Tl3ScF6 (space group Fm-3m) was studied in DD-r2SCANH with spin-orbit coupling, where its DD-r2SCANH minimum direct gap minus fundamental gap equals 0.37 eV.